Within DFT (r2SCAN), VB2F8 (space group C2/m) is found to have a magnetization M of 0.27 μB per atom.
Cu2MgSnS2Se2 (space group C2) was studied in DFT (LDA), where its volume per atom equals 21.5 Å3/atom.
Au2Ge2BiSb (space group Pm) (+0.5% strain applied along the [001] axis) was studied in DFT-PBEsol, where its volume per atom equals 22.3 Å3/atom.
Within hybrid DFT (HSE06), RbAlO2 (space group I-42d) is found to have an E_f of -2.65 eV/atom.
In3GaNSb3 (space group Pm) was studied in PET-OMat-S (machine-learned potential), where its E_f equals 0.11 eV/atom.
Within r2SCAN+D3(BJ), ordered LaI0.5Br2.5 (space group Cm) is found to have a D_calc of 5.078 g/cm3, an avg. NN distance rNN of 3.050 Å, a unit cell dimension a of 13.03 Å, a b lattice parameter of 4.267 Å, a length of lattice vector c of 9.458 Å and a ∠(a, c) of the conventional cell of 90.98 deg.
Within SG4, WC-type RuB ((10-10) biaxial strain, ε = -1%) is found to have a volume per atom of 9.8 Å3/atom.
Ge3Si6C (space group Cm) (-1.5% strain applied along the [001] axis) was studied in DFT (r2SCAN), where its strain-induced change in total energy equals 2.806 meV per atom and its uniaxial stress σ (positive in tension) equals -3.192 GPa.
Al2At3 (space group I41/amd) (constrained to the Tl2At3 lattice) was studied in vdW-DF-cx (remark: doubtful: the k-mesh, or the interpolation on it, may be too coarse), where its density of electronic states g(E) within roughly 0.2 eV on either side of the Fermi level equals 0.258 states/eV per atom.
Within DFT (r2SCAN), RbAg3Te2 (space group P-3m1) ((0001) biaxial strain, ε = +1.6%) is found to have a low-frequency dielectric constant of 7.0.
Within DFT (r2SCAN), Hf2TlN (space group P63/mmc) is found to have an E_f of -1.00 eV/atom.
ordered Ta0.4Nb0.6 (space group Fmmm) was studied in DFT-PBEsol, where its E_f equals 0.00 eV/atom.